{"formula": "monoclinic Sn3Ge4Si3", "sg": "Cm, #8", "case": "-3% isotropic strain within the (001) plane", "xc": "LDA", "atomic volume [Å^3/atom]": 23}